Crystal, Space group, Method, Formation energy [eV atom⁻¹]
Sr3LaBi4Cu2O12, "P1, No. 1", r2SCAN+U+rVV10, -2.00
Pa2Am4O11, C2, r2SCAN, -3.58
Ta4NbMo3 intermetallic, "Pmmm, No. 47", r2SCAN, -0.14
Sc3ZrC2Sb2, P3m1, r2SCAN, -0.87
Y8SiTe4S3, R-3m, r2SCAN+rVV10, -1.81
CaPtBi, P63mc, r2SCAN, -0.81
Rb4ScPa3Te8, R-3m, r2SCAN+rVV10, -1.22
Ba6RhN2I3, "C2/m, No. 12", r2SCAN+rVV10, -1.21
Gd3YAl4O12 (gadolinium yttrium aluminum oxide), "Pm, No. 6", r2SCAN, -3.59
Hf5Ru4Ir intermetallic, "P4/mmm, No. 123", r2SCAN, -0.88
Ti8Bi2Sb (titanium bismuth antimonide), "C2/m, No. 12", r2SCAN, -0.24
RbTi3NbO9 (rubidium titanium niobium oxide), "Pmn21, No. 31", r2SCAN, -3.13
Zr4InSnN2, P-6m2, r2SCAN, -1.22
Sr5La3Mn4W4O24, "P1, No. 1", r2SCAN+U, -2.85
BaSn5Te6 (barium tin telluride), "C2/m, No. 12", r2SCAN+rVV10, -0.55
CrFeP2 (chromium iron phosphide), "Pmc21, No. 26", r2SCAN, -0.47